Calculations on ScNi₃Ca₄Na₂O₁₂ in C2, no. 5 with r²SCAN yield a crystallographic density Dx of 4.15 g/cm3, a decomposition energy (negative if stable) of 46 meV atom⁻¹ and a crystal binding energy relative to isolated atoms of 5.09 eV atom⁻¹.
With r²SCAN, we obtain for Sr5GeP2 in P21/c a crystallographic density Dx of 3.68 g/cm3, a decomposition energy (negative if stable) of 3 meV atom⁻¹ and a crystal binding energy relative to isolated atoms of 3.48 eV atom⁻¹.
Calculations on Ni₃CoScAs₄ in P3m1, no. 156 with r2SCAN+rVV10 yield a crystallographic density Dx of 7.12 g/cm3, a decomposition energy (negative if stable) of 78 meV atom⁻¹, a crystal binding energy relative to isolated atoms of 4.53 eV atom⁻¹ and a Fermi-level density of states of 0.56 per eV per atom.
With HSE06 fit to orders, we obtain for CuMn(CO3)2 in P-1 (transition: Curie) a TC^MFA (HSE06 total-energy mapping) of 59 K, a Curie-Weiss temperature from HSE06 energy mapping of -31 K, a spin-wave bandwidth (HSE06, total-energy mapping) of 36 meV and a magnon stiffness by total-energy mapping with HSE06 of 28 meV Å².
Calculations on Cu₂MgCaAs₂ in P2₁/m, no. 11 with r²SCAN yield a crystallographic density Dx of 5.30 g/cm3, a decomposition energy (negative if stable) of 42 meV atom⁻¹ and a crystal binding energy relative to isolated atoms of 3.57 eV atom⁻¹.
With r2SCAN+U, we obtain for Ti₂ZrO₅ in Cmc2₁, no. 36 a maximum on-site magnetic moment of 0.70 Bohr magnetons, a magnetic polarization J of 0.00 T and an energy gain of the FM state over the most stable alternative spin configuration of -3.1 meV per magnetic atom.
With r²SCAN, we obtain for Y3NiBS7 in P63 an elastic shear modulus of 39 GPa and a Young modulus of 99 GPa.
Calculations on Tc₄MoLa₅LiKO₁₈ in P2₁, no. 4 with HSE yield a crystallographic density Dx of 6.68 g/cm3 and a decomposition energy (negative if stable) of 24 meV atom⁻¹.